CHCCHCHCCHC(ads) on Ru(10-11) by r2SCAN+rVV10//rev-vdW-DF2 (remark: the same calculation in rev-vdW-DF2 missed its lab check) → energy of formation from CH4(g) and H2(g) 6.27 eV
CH2CHO(ads) on Mo(321) by rev-vdW-DF2 (remark: this method missed its lab check) → formation energy referenced to gas-phase CH4, H2O and H2 0.36 eV
fluorine-on-oxygen substitutional defect in InGaZnO4 (amorphous), O site, d(O–Ga) = 1.83, 1.85 Å and d(O–Zn) = 1.96 Å in the pristine structure, EF = E_CBM, chemical potentials from ½F2 and ½O2 by HISS (remark: a learned potential made the glass; not checked against measurements; one site in one model; the ion has left its site, so it's more like an interstitial near a neutral vacancy) → formation energy in charge state -1 0.83 eV
CH2C(CH)O(ads) on Rh(111) by RPBE//rev-vdW-DF2 (remark: the same calculation in rev-vdW-DF2 missed its lab check) → formation energy referenced to gas-phase CH4, H2O and H2 4.84 eV